First-principles data

PBE0-D3(BJ) run on gas-phase reaction Al(CH3)ClI → AlCl + CH3I (remark: not checked against measurements) finished: ΔH_rxn at 298 K = 264.3 kJ mol⁻¹, ΔS at 298 K and 1 bar = 114 J/(mol K)